First-principles data

[DFT (PBE)] monoclinic ordered Ge0.25Si0.75 (P2_1/m), (010) face, 5.8 Å film, hydrogen-capped: theoretical smallest direct gap = 2.423 eV
[HSE06@PBE] trigonal GaAl2AsSb2 (P3m1), (11-20) face, 6.4 Å film: theoretical smallest direct gap = 0.867 eV
[HSE06@PBE] rhombohedral InAlCTe (R3m), (11-20) face, 5.8 Å film: theoretical smallest direct gap = 1.128 eV
[DFT (LDA)] monoclinic ZrSnS4 (P2/m), two-dimensional (2D) nanosheet, 1 layer (remark: doubtful: the gap is so narrow that the bands may be crossed or inverted): theoretical smallest direct gap = 0.734 eV